Calculated properties

gas-phase dissociative electron attachment e⁻ + 4-MeOC6H4NH2 → C7H7O⁻ (SMILES COc1cc[c]cc1) + NH2, parent molecule: 4-methoxyaniline by CCSD(T)//ωB97X-D3(BJ) (remark: not checked against measurements) → thermochemical reaction threshold ΔE(0 K) 3.25 eV
the gas-phase dissociative ionization e⁻ + Mo(NMe2)4 → Mo(NMe2)3 + NMe2⁺ (rearranged) + 2 e⁻ by ωB97M-V//ωB97X-D3(BJ) (remark: not checked against measurements) → thermochemical reaction threshold ΔE(0 K) 8.72 eV
the gas-phase dissociative electron attachment e⁻ + V(SiMe3)Cl3 → V(SiMe3)Cl2⁻ + Cl by ωB97M-V//ωB97X-D3(BJ) (remark: not checked against measurements) → thermochemical reaction threshold ΔE(0 K) 1.08 eV
gas-phase dissociative ionization e⁻ + SnMe(NMe2)3 → SnMe(NMe2)2 + NMe2⁺ (rearranged) + 2 e⁻ by B2GP-PLYP-D3(BJ)//ωB97X-D3(BJ) (remark: not checked against measurements) → thermochemical reaction threshold ΔE(0 K) 8.28 eV
the gas-phase dissociative electron attachment e⁻ + NbF5(PH3) → NbF5⁻ + PH3 by CCSD(T)//ωB97X-D3(BJ) (remark: not checked against measurements) → thermochemical reaction threshold ΔE(0 K) -1.38 eV
reaction Mn(NH2)(CO)3(g) + e⁻ → Mn(NH2)(CO)2⁻(g) + CO⁺(g) + e⁻ by ωB97M-V//ωB97X-D3(BJ) (remark: not checked against measurements; unsure, as CCSD(T) disagrees; the double hybrid and the other functionals disagree; a ground state's spin is unsure; spin-contaminated) → thermochemical reaction threshold ΔE(0 K) 13.92 eV
gas-phase dissociative electron attachment e⁻ + Hf(iPr)(NMe2)3 → Hf(iPr)(NMe2)2⁻ + NMe2 by r2SCAN-D4//ωB97X-D3(BJ) (remark: not checked against measurements) → thermochemical reaction threshold ΔE(0 K) 3.86 eV
gas-phase dissociative electron attachment e⁻ + MgH(NEt2) → Mg(NEt2) + H⁻ by CCSD(T)//ωB97X-D3(BJ) (remark: not checked against measurements) → thermochemical reaction threshold ΔE(0 K) 2.31 eV